| Formula | Space group | System | Functional | Remark | Result |
|---|---|---|---|---|---|
| cesium gadolinium sulfide (CsGdS<sub>2</sub>) | No. 194 | neutral gadolinium vacancy defect, 32-atom cell | B3PW91 | doubtful: the run may have ended in a false, metastable or unconverged electronic or spin state | net spin moment of the cell 46 μB |
| low cristobalite (silica) | - | substitutional niobium on the silicon site, 6.25% Nb | HSE06 hybrid DFT | - | net spin moment of the cell 1 μB; largest spin moment on one atom 0.518 μB |
| ordered Ge<sub>0.6875</sub>Si<sub>0.3125</sub> | No. 8 | neutral germanium vacancy defect (site 8 of 11), 48-atom cell | DFT-LDA | doubtful | net spin moment of the cell 0.003 μB; largest spin moment on one atom 0.000 μB |
| ordered GaP<sub>0.625</sub>As<sub>0.375</sub> | No. 160 | neutral gallium on the phosphorus site (site 2 of 5), 48-atom cell | r2SCAN+D4 | doubtful: the moment doesn't fit the electron count, so bands are partly filled on this k-mesh | net spin moment of the cell 0.994 μB; largest spin moment on one atom 0.139 μB |
| CsGaSe2 | C2/c | Cl substituting for Se, 1 in 16 | r2SCAN+rVV10 | - | net spin moment of the cell 1 μB; largest spin moment on one atom 0.252 μB |
| palmierite-type strontium orthovanadate | - | substitutional cerium on the strontium site (6-fold site), 1 in 6 | r2SCAN meta-GGA | doubtful: the cell isn't fully relaxed | net spin moment of the cell 2 μB; largest spin moment on one atom 1.092 μB |
| lanthanum hafnium zirconium oxide (La<sub>2</sub>HfZrO<sub>7</sub>) | No. 74 | neutral hafnium vacancy defect, 44-atom cell | r2SCAN+D3(BJ)-ATM | - | net spin moment of the cell 4 μB; largest spin moment on one atom 0.699 μB |
| K6Fe2O5 | Cm | Cl substituting for O (site 2 of 3), 1 in 10 | PBEsol+U | - | net spin moment of the cell 1 μB; largest spin moment on one atom 3.526 μB |
| cubic double perovskite Ba2UZnO6 | - | vanadium dopant on a U site, 1 in every 4 substituted | r2SCAN meta-GGA | doubtful | net spin moment of the cell 1 μB |
| BaCuLaS<sub>2</sub>Se | No. 63 | neutral barium vacancy defect, 36-atom cell | r2SCAN+D3(BJ)-ATM | doubtful: the moment doesn't fit the electron count, so bands are partly filled on this k-mesh | net spin moment of the cell 1.586 μB; largest spin moment on one atom 0.213 μB |
| chalcopyrite ZnGeAs2 | I-42d | Cl substituting for As, 1 in 16 | HSE06 hybrid DFT | doubtful | net spin moment of the cell 0.250 μB; largest spin moment on one atom 0.034 μB |
| sodium nickel lead oxide (Na<sub>2</sub>NiPbO<sub>4</sub>) | No. 10 | neutral sodium vacancy defect (site 1 of 2), 32-atom cell | DFT (PBEsol) | - | net spin moment of the cell 7 μB; largest spin moment on one atom 1.491 μB |